Calculations on a Ti interstitial defect in zirconium silicate (space group I4₁/amd) with hybrid DFT (HSE06) yield a shortest Ti–O bond length, q = +4 of 1.73 Å, a shortest Ti–O bond length, q = +3 of 1.96 Å, a shortest Ti–O bond length, q = +2 of 2.03 Å, a shortest Ti–O bond length, q = +1 of 2.06 Å, a shortest Ti–O bond length, q = 0 of 2.05 Å and a shortest Ti–O bond length, q = -1 of 2.02 Å.